Calculated properties

LAK on r2SCAN geometries predicts that an O atom (bonded to 1 Ga and 2 Zn; 3.04 Å from the defect) at interstitial H (charge -1; as H on metal; nearest metals Zn at 1.6 Å, Zn at 1.7 Å, Ga at 3.0 Å, In at 3.1 Å and Zn at 3.1 Å) in amorphous InGaZnO4 of low density (5.24 g/cm³) (remark: such values missed their lab check; a learned potential made the glass; usually not the lowest form at this charge; includes a lasting rearrangement of the glass; the sign means little, as η is near 1) has a ¹⁷O QCC (C_Q) of 4.27 MHz.